{"compound": "SiN3Cl", "space_group": "P21/m", "method": "PBEsol", "⟨d⟩ from the Si site to its 9 NNs [Å]": 2.796}